Computed values

| Compound | Space group | System | Theory | Result | measured |
|---|---|---|---|---|---|
| trigonal Ta2Si3C4Ge | P3m1 | - | rev-vdW-DF2 | formation enthalpy 0.01 eV atom⁻¹ | - |
| NaAuC2N2 | R-3 | +1% biaxial strain in the (0001) plane | PBEsol | volume 17.2 Å³/atom | - |
| hcp Ni | P63/mmc | - | WC | magnetic moment per atom 0.61 μB/atom | Ni (Fm-3m): saturation moment per atom = 0.6 μB (bulk value) |
| tetragonal KBa4Bi3O | I4/mcm | lattice fixed to that of KBa4Sb3O | SevenNet-0 (machine-learned potential) | Voigt–Reuss–Hill shear modulus 9.27 GPa; Young's modulus (Voigt–Reuss–Hill average) 24.58 GPa; elastic tensor component C11 35.44 GPa; elastic tensor component C12 13.11 GPa; elastic tensor component C13 19.57 GPa; elastic tensor component C33 37.50 GPa | - |